a regular Si-Si bond with added NH near the interface of nitrided SiO2 on Si(001), 1.2 Å into the Si from interface 1
functional: HSE06 hybrid DFT
remark: one site in one model; one charge is only metastable; a lower structure may be missing; this method missed its lab check
Fermi energy relative to the Si VBM at which charge states 0 and -1 are equally stable: 3.57 eV
Fermi energy relative to the Si VBM at which charge states 0 and -2 are equally stable: 2.27 eV